{"formula": "HfVO₄", "sg": "Pc, No. 7", "xc": "DFT (PBEsol)", "total magnetic moment per atom [μB/atom]": 0.17}
{"formula": "La₂VGe₆", "sg": "C2/m, No. 12", "xc": "DFT (PBE)", "total magnetic moment per atom [μB/atom]": 0.14}
{"formula": "AgCrMnO4", "sg": "Cmcm", "xc": "PBE+U", "total magnetic moment per atom [μB/atom]": 0.86}
{"formula": "MoNiSi", "sg": "F4̄3m, No. 216", "xc": "DFT (PBE)", "total magnetic moment per atom [μB/atom]": 0.50}
{"formula": "Mo₃IrO₈", "sg": "R3̄, No. 148", "xc": "DFT (LDA)", "total magnetic moment per atom [μB/atom]": 0.26}
{"formula": "FeNi₇", "sg": "Cmmm, No. 65", "case": "[001] axis strained uniaxially by -1.2%", "xc": "DFT (PBEsol)", "total magnetic moment per atom [μB/atom]": 0.86}
{"formula": "Mn₂CoPdNi₄", "sg": "Pmmm, No. 47", "xc": "DFT (PBEsol)", "total magnetic moment per atom [μB/atom]": 1.18}
{"formula": "Ba₃CaV₄O₁₂", "sg": "Pmmm, No. 47", "xc": "DFT (r2SCAN)", "total magnetic moment per atom [μB/atom]": 0.20}
{"formula": "Sr2CoMnO5", "sg": "P4/mmm", "case": "+2.4% uniaxial strain along [001], other dimensions held", "xc": "BLYP", "total magnetic moment per atom [μB/atom]": 0.62}
{"formula": "cubic BiFeO₃", "xc": "DFT (r2SCAN)", "total magnetic moment per atom [μB/atom]": 0.75, "observed": "BiFeO3 (perovskite): saturation moment per atom 0.01 μB (in a saturating field, 5 K, weak ferromagnetism of canted antiferromagnet, epitaxial film, SQUID magnetometry)"}
{"formula": "SrRu₂ZrO₆", "sg": "Fm3̄m, No. 225", "xc": "DFT (PBEsol)", "total magnetic moment per atom [μB/atom]": 0.17}
{"formula": "MnS", "sg": "R3̄m, No. 166", "case": "-3.6% biaxial strain parallel to (0001), zero out-of-plane strain", "xc": "DFT (LDA)", "total magnetic moment per atom [μB/atom]": 0.00}
{"formula": "MnCoPtNi", "sg": "Pmmm, No. 47", "xc": "DFT (PBE)", "total magnetic moment per atom [μB/atom]": 1.10}
{"formula": "PdRuOs4", "sg": "Cmme", "xc": "DFT (r2SCAN)", "remark": "doubtful", "total magnetic moment per atom [μB/atom]": 0.57}
{"formula": "wolframite NiWO₄", "case": "[001] axis strained uniaxially by -3.6%", "xc": "mBJ", "total magnetic moment per atom [μB/atom]": 0.33}
{"formula": "double perovskite Sr₂CuWO₆", "case": "[100] axis strained uniaxially by -3%", "xc": "DFT (PBE)", "total magnetic moment per atom [μB/atom]": 0.08}
{"formula": "YMn₃V₃Ge₆", "sg": "P6mm, No. 183", "xc": "AM05", "total magnetic moment per atom [μB/atom]": 0.45}
{"formula": "hexagonal MnCoSi", "case": "at the lattice parameters of MnCoGe", "xc": "DFT (PBEsol)", "total magnetic moment per atom [μB/atom]": 0.90}
{"formula": "CoNi₃O₄", "sg": "Cmmm, No. 65", "case": "[001] axis strained uniaxially by +3%", "xc": "r²SCAN+rVV10", "total magnetic moment per atom [μB/atom]": 1.12}
{"formula": "MnRhCd₂", "sg": "Fm3̄m, No. 225", "case": "at 6 GPa", "xc": "DFT (PBE)", "total magnetic moment per atom [μB/atom]": 0.89}
{"formula": "CrGa4", "sg": "Immm", "case": "on the lattice of MoGa4", "xc": "WC", "total magnetic moment per atom [μB/atom]": 0.58}
{"formula": "FeGeSi", "sg": "Ima2, No. 46", "case": "spins antiparallel between neighbouring (110) planes", "xc": "DFT (PBE)", "total magnetic moment per atom [μB/atom]": 0.00}
{"formula": "La₂ScFeO₆", "sg": "P4/mmm, No. 123", "xc": "DFT (r2SCAN)", "total magnetic moment per atom [μB/atom]": 0.43}
{"formula": "NiSiF6", "sg": "P4/mmm", "xc": "DFT (LDA)", "total magnetic moment per atom [μB/atom]": 0.15}
{"formula": "PbNi₂O₃", "sg": "Cmmm, No. 65", "xc": "DFT (PBEsol)", "total magnetic moment per atom [μB/atom]": 0.10}
{"formula": "CoCu", "sg": "Pm-3m", "xc": "DFT (PBEsol)", "total magnetic moment per atom [μB/atom]": 0.73}
{"formula": "WReS₃Se", "sg": "P3m1, No. 156", "xc": "PBE+D3(BJ)", "total magnetic moment per atom [μB/atom]": 0.08}
{"formula": "Pb₂NiWO₆", "sg": "Fm3̄m, No. 225", "case": "[001] axis strained uniaxially by -2%", "xc": "hybrid DFT (HSE06)", "total magnetic moment per atom [μB/atom]": 0.20}
{"formula": "NiCoF₂Cl₂", "sg": "Cmmm, No. 65", "xc": "DFT (PBE)", "total magnetic moment per atom [μB/atom]": 0.17}
{"formula": "MnFe₃B₄", "sg": "Pm, No. 6", "xc": "DFT (PBEsol)", "total magnetic moment per atom [μB/atom]": 0.67}
{"formula": "monoclinic MnSb₂S₄", "xc": "LDA+U", "total magnetic moment per atom [μB/atom]": 0.71}
{"formula": "Bi₂MnGeTe₅", "sg": "P3m1, No. 156", "xc": "rev-vdW-DF2", "total magnetic moment per atom [μB/atom]": 0.56}